Calculated properties

compound & space group & system & experiment & functional & remark & formation energy [eV per atom] \\
\hline
Ir-Pt compound Ir$_3$Pt & Imm2 & - & - & PBE & doubtful: it includes the strain energy of another functional's geometry & 0.2 \\
Co-Pt-Ni compound Co$_6$PtNi & P$\bar{6}$m2 & - & - & r2SCAN & doubtful: it includes the strain energy of another functional's geometry & -0.1 \\
MnZnS2 & Cm & - & - & PW91 & doubtful: it includes the strain energy of another functional's geometry & -0.9 \\
gold gallium aluminum oxide (Au$_2$GaAlO$_4$) & P$\bar{3}$m1 & - & - & PBE & - & -1.5 \\
LiCr2F7 & C2/c & - & - & PBE+U & - & -3.1 \\
SnCd2Se2Te & P-3m1 & - & - & PBE & - & -0.4 \\
ScGe$_2$GaSe$_5$ & P3m1 & - & - & PET-OMat-S (machine-learned potential) & doubtful: it includes the strain energy of another functional's geometry & -0.7 \\
yttrium orthoaluminate (YAlO$_3$) & Cc & - & YAlO3 (perovskite, Pnma): formation enthalpy = -1813.4 kJ/mol (298 K) & r²SCAN+rVV10 & doubtful: it includes the strain energy of another functional's geometry & -3.5 \\
barium strontium tin oxide (Ba$_2$SrSn$_3$O$_9$) & P4/mmm & - & - & r2SCAN & - & -2.5 \\
DyMn4Cu3O12 & Im-3 & - & - & PBE+U & - & -1.8 \\
WMoS$_2$Se$_2$ & Pm & - & - & vdW-DF-cx & doubtful: it includes the strain energy of another functional's geometry & -0.8 \\
triiron tetraselenide (Fe$_3$Se$_4$) & C2/m & ferromagnetic order & Fe3Se4 (C2/m): formation enthalpy = -212.2 kJ/mol & PBE & doubtful: it includes the strain energy of another functional's geometry & -0.2 \\
Ge$_2$S$_3$Se & P3m1 & - & - & MACE-MPA-0+D3(BJ) (machine-learned potential) & - & -0.3 \\
palladium nickel silicide (PdNiSi$_4$) & R$\bar{3}$m & - & - & PBE & - & -0.2 \\
NbSSe & R3m & - & - & PBE+D3(BJ) & - & -1.0 \\
scandium lutetium gallium oxide (ScLuGa$_2$O$_6$) & P$\bar{3}$m1 & - & - & MACE-MPA-0 (machine-learned potential) & - & -2.9 \\
LaLuAl2O6 & I-42m & - & - & LDA & - & -3.6 \\
Sn$_2$Si$_3$Ge$_5$ & R3m & - & - & PBEsol & - & 0.1 \\
Ni-Ag-Cu-Sn compound Ni$_2$AgCuSn$_4$ & P2/m & - & - & PBEsol & - & -0.2 \\
potassium lanthanum niobium oxide (KLaNb$_2$O$_6$) & P4/mmm & - & - & PBE & - & -2.8 \\
CsRbPdBr$_5$F & Imm2 & - & - & rev-vdW-DF2 & - & -1.4 \\
tantalum niobium carbide (Ta$_3$NbC$_4$) & Pmmm & - & - & LAK & doubtful: it includes the strain energy of another functional's geometry & -0.7 \\
barium strontium niobium oxide (BaSrNb$_2$O$_6$) & P4/mmm & - & - & r2SCAN & - & -3.2 \\
SrCrOF$_4$ & Fdd2 & - & - & PBE+U & - & -3.2 \\
MgCdZn3Te5 & R3m & - & - & RPBE & doubtful: it includes the strain energy of another functional's geometry & -0.5 \\
Fe3Co2Ni7 & Pmmm & - & - & rSCAN & doubtful: it includes the strain energy of another functional's geometry & -0.1 \\
gamma-germanium telluride & - & - & GeTe (R3m): formation enthalpy = -7.8 kcal/mol (298 K) & PET-OMat-S (machine-learned potential) & doubtful: it includes the strain energy of another functional's geometry & -0.1 \\
Pt8GeSi7 & Cm & - & - & PBEsol & - & -0.7 \\
zirconium titanium germanide (ZrTi$_9$Ge$_6$) & Amm2 & - & - & PBE & - & -0.7 \\
SrZnO2 & Pnma & - & - & PBE & - & -2.1 \\
GeNbO$_3$ & Amm2 & - & - & SevenNet-0 (machine-learned potential) & - & -1.8 \\
Ru-Co-Pt-Al compound RuCo$_2$PtAl$_4$ & Cmmm & - & - & r2SCAN & doubtful: it includes the strain energy of another functional's geometry & -0.7 \\